At the a mean-field microkinetic model on optB88-vdW//rev-vdW-DF2 (worse than guessing on published processes) level, Mo thermal ALD on Mo(111) with MoOCl4 as the precursor and N2H4 as the co-reactant (doses: 10 Pa for 2 s then 100 Pa for 10 s, with 5 s purges) (remark: this model missed its lab check; saturation is unsure, as dense layers rebuild the surface; etching; that may be false, as this functional puts deposition too far uphill) shows a net Mo GPC at 300 °C of -1.0 atoms/nm² and a net Mo GPC at 400 °C of -6.9 atoms/nm².